First-principles data

Crystal; Space group; Theory; Heat of formation [eV per atom]
Pb2Ge7Si; Imm2; hybrid DFT (HSE06); 0.17